Calculated properties

Formula  Symmetry  Theory  Calculated energy band gap [eV]
Tl₃InAt₄  I4/mmm  HSE06 hybrid DFT  1.38